* pristine W(110), reaction [C4H9S]* + HfI4 → I* + [C4H9S]HfI3 at a full inhibitor layer of butanethiol (bound by BuSH → C4H9S* + ½ H2; 6.1 per nm²), less one molecule per cell,, 1.48 nm² supercell: r²SCAN+rVV10 (remark: the reference layer relaxed to a lower form) reacting Hf–S bond distance at the saddle point 2.87 angstrom, reacting Hf–I bond distance at the saddle point 3.19 angstrom, reacting I–W bond distance at the saddle point 2.95 angstrom